formula & case & functional & average length of the bonds undergoing the stretching vibration [Å] \\
\hline
Q³ α-cristobalite SiO₂(101) surface (4.9 SiOH nm⁻²) & band of the O-H stretch of weakly hydrogen-bonded OH bonded to Si (2 modes per cell) at the reacting site before the step O-HfCl3* + H2O2 → O-HfCl2(OOH)* + HCl (earlier: HfCl4 binds at O-H and loses Cl as HCl), slab model with a cell area of 1.6 nm² & rev-vdW-DF2 & 0.974 \\